Simulation summary

## tetragonal TiAl2 (I41/amd, No. 141), biaxially strained by +3% in the (001) plane
GGA-PBEsol results
density of electronic states g(E) within roughly 0.4 eV on either side of the Fermi level: 0.477 states/eV per atom
ΔE vs. the undeformed cell: 19.10 meV/atom
⟨σ∥⟩ (tension positive): 6.228 GPa

## monoclinic CoPt3 (C2/m, No. 12), spiral order, spins rotating in 120° steps
DFT-LDA results
density of electronic states g(E) within roughly 0.4 eV on either side of the Fermi level: 1.384 states/eV per atom
maximum local spin moment: 1.801 Bohr magnetons
energy referenced to the solution from a parallel initial spin alignment: 53.84 meV per Co atom
experimental value: CoPt3 (L1_2 ordered, Pm-3m): ordered moment 1.64 μB (for Co, bulk, chemically ordered, polarized neutron scattering)

## orthorhombic Pt2Al (Pnma, No. 62), biaxially strained by +1.5% in the (100) plane
DFT-LDA results
density of electronic states g(E) within roughly 0.4 eV on either side of the Fermi level: 0.375 states/eV per atom

## nickelphosphide (Ni3P)
GGA-PBEsol results
density of electronic states g(E) within roughly 0.4 eV on either side of the Fermi level: 0.647 states/eV per atom

## trigonal NbSi2C3 (P3m1, No. 156), external pressure of 9 GPa
MS2 results
density of electronic states g(E) within roughly 0.4 eV on either side of the Fermi level: 0.216 states/eV per atom

## orthorhombic Ag2Zn5Al (Pbam, No. 55), biaxially strained by +3% in the (010) plane
LAK results
density of electronic states g(E) within roughly 0.4 eV on either side of the Fermi level: 0.277 states/eV per atom

## rhombohedral MgVN2 (R-3m, No. 166), spin polarisation off
HSE results
density of electronic states g(E) within roughly 0.4 eV on either side of the Fermi level: 0.395 states/eV per atom

## monoclinic Sn4Zn2S3Se3 (C2/m, No. 12), external pressure of 6 GPa
SG4 results
density of electronic states g(E) within roughly 0.4 eV on either side of the Fermi level: 0.194 states/eV per atom

## hexagonal NbW3S4Se4 (P-6m2, No. 187), biaxially strained by -3% in the (0001) plane
HSE06+D3(BJ) results
density of electronic states g(E) within roughly 0.4 eV on either side of the Fermi level: 0.202 states/eV per atom

## TaNb2W5 (Fmmm)
TASK results
density of electronic states g(E) within roughly 0.4 eV on either side of the Fermi level: 0.497 states/eV per atom

## monoclinic TaMnSe5 (P21/m, No. 11), uniaxially strained by +1.5% along [010]
r²SCAN+rVV10 results
remark: not the ground state
density of electronic states g(E) within roughly 0.4 eV on either side of the Fermi level: 0.278 states/eV per atom
spin polarization ratio near the Fermi energy: 67.44 %
maximum local spin moment: 3.817 Bohr magnetons

## triclinic C14H8AuBi6O2 (P-1, No. 2), external pressure of 3 GPa
DFT-LDA results
density of electronic states g(E) within roughly 0.4 eV on either side of the Fermi level: 0.134 states/eV per atom

## tetragonal Mg2HgBN3 (I4/mmm, No. 139)
vdW-DF2 results
density of electronic states g(E) within roughly 0.4 eV on either side of the Fermi level: 0.185 states/eV per atom

## Nb5Si3 (I4/mcm), at 4 GPa
vdW-DF2 results
density of electronic states g(E) within roughly 0.4 eV on either side of the Fermi level: 0.429 states/eV per atom

## Ti2Co5NiAl4 (I4/mmm), +0.5% uniaxial strain along [001]
HSE results
density of electronic states g(E) within roughly 0.4 eV on either side of the Fermi level: 0.446 states/eV per atom
ΔE vs. the undeformed cell: 0.285 meV/atom
uniaxial stress (+ tensile, − compressive): 1.210 GPa

## monoclinic Sr2CaIrSe6 (P21/c, No. 14)
OFR2 results
density of electronic states g(E) within roughly 0.4 eV on either side of the Fermi level: 0.461 states/eV per atom

## Nb8Mo6FeNi (Fmmm), at 3 GPa
GGA-PBEsol results
density of electronic states g(E) within roughly 0.4 eV on either side of the Fermi level: 0.773 states/eV per atom

## monoclinic Ti2Ta3Si4 (P21/c, No. 14)
optB88-vdW results
density of electronic states g(E) within roughly 0.4 eV on either side of the Fermi level: 0.445 states/eV per atom

## hcp Co (P63/mmc), spins up-down-up-down
AM05 results
density of electronic states g(E) within roughly 0.4 eV on either side of the Fermi level: 2.596 states/eV per atom
maximum local spin moment: 0.000 Bohr magnetons
energy referenced to the solution from a parallel initial spin alignment: 189.4 meV per Co atom
experimental value: Co (P63/mmc): ordered moment 1.72 μB (for Co, 0 K, neutron diffraction)

## Ti2NbCo8Al (Fmmm), +2% biaxial strain in the (001) plane
GGA-PBEsol results
density of electronic states g(E) within roughly 0.4 eV on either side of the Fermi level: 1.095 states/eV per atom
ΔE vs. the undeformed cell: 9.251 meV/atom
⟨σ∥⟩ (tension positive): 6.083 GPa

## eta-TiNi3 (P63/mmc, No. 194)
HSE12s results
density of electronic states g(E) within roughly 0.4 eV on either side of the Fermi level: 0.150 states/eV per atom

## trigonal Al3SbAs2 (P-3m1, No. 164), P-3m1-ordered, unlike-pair fraction 33%
TM results
density of electronic states g(E) within roughly 0.4 eV on either side of the Fermi level: 0.301 states/eV per atom

## tetragonal MgNi8 (I4/mmm, No. 139), spin polarisation off
GGA-PBEsol results
density of electronic states g(E) within roughly 0.4 eV on either side of the Fermi level: 2.025 states/eV per atom
E − E(FM start): 20.26 meV per Ni atom

## orthorhombic CoNi3Si4 (Pmc21, No. 26), -4.5% (001) biaxial strain, out-of-plane dimension fixed
GGA-PBEsol results
density of electronic states g(E) within roughly 0.4 eV on either side of the Fermi level: 0.260 states/eV per atom
ΔE vs. the undeformed cell: 70.12 meV/atom
⟨σ∥⟩ (tension positive): -23.77 GPa

## Mo4Ru6CoNi (Cm), +1.5% uniaxial strain along [001]
r²SCAN+rVV10 results
density of electronic states g(E) within roughly 0.4 eV on either side of the Fermi level: 0.997 states/eV per atom

## trigonal In2Al4N3As3 (P3m1, No. 156)
GGA-PBEsol results
density of electronic states g(E) within roughly 0.4 eV on either side of the Fermi level: 0.120 states/eV per atom

## monoclinic Y5O7 (C2/m, No. 12), uniaxially strained by +3% along [010]
GGA-PBEsol results
density of electronic states g(E) within roughly 0.4 eV on either side of the Fermi level: 0.156 states/eV per atom
ΔE vs. the undeformed cell: 8.940 meV/atom
uniaxial stress (+ tensile, − compressive): 7.095 GPa

## Ni5Al6 (Immm), -1% biaxial strain in the (001) plane
vdW-DF-cx results
density of electronic states g(E) within roughly 0.4 eV on either side of the Fermi level: 0.400 states/eV per atom

## trigonal NiAg2Cu3Sn6 (P3m1, No. 156)
r²SCAN results
density of electronic states g(E) within roughly 0.4 eV on either side of the Fermi level: 0.361 states/eV per atom

## CoFe3N4 (Pc)
GGA-PBEsol results
density of electronic states g(E) within roughly 0.4 eV on either side of the Fermi level: 0.594 states/eV per atom

## orthorhombic ZrMoSi (Pnma, No. 62), biaxially strained by -2% in the (100) plane
GGA-PBEsol results
density of electronic states g(E) within roughly 0.4 eV on either side of the Fermi level: 0.461 states/eV per atom
ΔE vs. the undeformed cell: 14.35 meV/atom
⟨σ∥⟩ (tension positive): -7.001 GPa

## Y3Ir3Sn (Cmcm), on the lattice of Y3Co3Sn
HSE results
density of electronic states g(E) within roughly 0.4 eV on either side of the Fermi level: 0.474 states/eV per atom